[DFT-r2SCAN] monoclinic AlNbO4, under uniaxial strain of +1.5% in the [010] direction, other dimensions fixed: E_strained − E_unstrained = 2.822 meV per atom, uniaxial tensile stress (negative in compression) = 5.041 GPa
[DFT-r2SCAN] Ge2S3Te, sheet, +1.6% biaxial strain in its plane (remark: doubtful): E_strained − E_unstrained = 5.518 meV per atom
[PET-OMAD-S (machine-learned potential)] Ge4Sn4S2Te5Se in P2/m, +1.5% biaxial strain parallel to (001): E_strained − E_unstrained = 2.049 meV per atom, average in-plane stress (tensile positive) = 0.866 GPa
[Tersoff (force field)] high cristobalite (SiO2), +1.5% uniaxial deformation along [111]: E_strained − E_unstrained = 1.508 meV per atom, uniaxial tensile stress (negative in compression) = 1.785 GPa
[DFT (LDA)] PbSn2Mg2Te5 in I4mm, under uniaxial strain of +3% in the [110] direction, other dimensions fixed: E_strained − E_unstrained = 9.708 meV per atom, uniaxial tensile stress (negative in compression) = 3.321 GPa
[PET-OMat-S (machine-learned potential)] Ti2GaN in P6_3/mmc, +1.5% uniaxial deformation along [0001]: E_strained − E_unstrained = 2.072 meV per atom, uniaxial tensile stress (negative in compression) = 3.257 GPa
[GFN1-xTB (tight binding)] In4AlP4Sb in Imm2, +3% biaxial strain parallel to (001): E_strained − E_unstrained = 9.136 meV per atom, average in-plane stress (tensile positive) = 1.810 GPa
[DFT-PBEsol] TaNbN in Cm, +1.5% biaxial strain in the (001) plane (remark: doubtful): E_strained − E_unstrained = 8.150 meV per atom
[PET-OMAD-S (machine-learned potential)] In2Ga2STe5 in Cm, +3% biaxial strain parallel to (100): E_strained − E_unstrained = 9.674 meV per atom, average in-plane stress (tensile positive) = 1.550 GPa
[DFT-r2SCAN] SrCaTe4 in P4/nbm, under uniaxial strain of +1.6% in the [110] direction, other dimensions fixed: E_strained − E_unstrained = 2.452 meV per atom, uniaxial tensile stress (negative in compression) = 1.507 GPa
[DFT-r2SCAN] Sn6Ge5Si5 in P3m1, +1% biaxial strain parallel to (0001): E_strained − E_unstrained = 2.304 meV per atom, average in-plane stress (tensile positive) = 1.490 GPa
[SevenNet-0 (machine-learned potential)] Nb12WO33 in C2, -0.5% biaxial strain parallel to (100): E_strained − E_unstrained = 0.452 meV per atom, average in-plane stress (tensile positive) = -1.003 GPa